rutile HfO2
functional: DFT (r2SCAN)
lowest optical phonon frequency at Γ (imaginary shown as negative): 99.80 1/cm

B1 PbSe, -2% biaxial strain in the (001) plane
functional: DFT (r2SCAN)
lowest optical phonon frequency at Γ (imaginary shown as negative): 20.06 1/cm

Al1 As2 Ga2 P1 (space group P3m1, No. 156), +1% biaxial strain in the (0001) plane
functional: r²SCAN+D3(BJ)-ATM
lowest optical phonon frequency at Γ (imaginary shown as negative): 64.25 1/cm
average electronic part of the relative permittivity: 9.754

t-Te, +0.75% biaxial strain in the (11-20) plane
functional: PBE+D3(BJ)
lowest optical phonon frequency at Γ (imaginary shown as negative): 78.97 1/cm

GaAl2BAs4 (space group Cm)
functional: SevenNet-l3i5 (machine-learned potential)
lowest optical phonon frequency at Γ (imaginary shown as negative): 71.83 1/cm

HfZrAlN3 (space group P3m1)
functional: SevenNet-l3i5 (machine-learned potential)
lowest optical phonon frequency at Γ (imaginary shown as negative): 126.4 1/cm

tetragonal PbTiO3, -0.75% uniaxial strain along [110]
functional: DFT (PBE)
lowest optical phonon frequency at Γ (imaginary shown as negative): 93.83 1/cm
average electronic part of the relative permittivity: 6.133
directionally averaged long-wavelength refractive index: 2.477
experiment: unstrained PbTiO3 (P4mm): electronic permittivity = 7 (300 K); unstrained PbTiO3 (tetragonal, P4mm): refractive index = 2.75 (at 589 nm)

Pt1 Ru2 (space group I4/mmm, No. 139)
functional: MACE-MPA-0 (machine-learned potential)
lowest optical phonon frequency at Γ (imaginary shown as negative): 102.6 1/cm

S5 Ta1 V1 (space group Pmm2, No. 25)
functional: DFT (PBE)
lowest optical phonon frequency at Γ (imaginary shown as negative): -38.05 1/cm

Li2 Mn1 N2 (space group P-3m1, No. 164), +1.5% uniaxial strain along [1-100]
functional: PET-OMat-S (machine-learned potential)
lowest optical phonon frequency at Γ (imaginary shown as negative): 281.0 1/cm

PdNi3 (space group C2/m)
functional: MACE-MPA-0 (machine-learned potential)
lowest optical phonon frequency at Γ (imaginary shown as negative): 117.8 1/cm

Ag1 Ni1 (space group R-3m, No. 166), at 1.5 GPa
functional: DFT (PBEsol)
lowest optical phonon frequency at Γ (imaginary shown as negative): 117.1 1/cm